Calculated properties

otherwise clean GaAs(111)B-2×2, reaction Cl* → Cl(g) (desorption of a radical) at a surface As adatom, with a bare neighbouring As atom, 1.66 nm² surface cell by r²SCAN+rVV10 => length of the As-Cl bond before it breaks 2.25 Å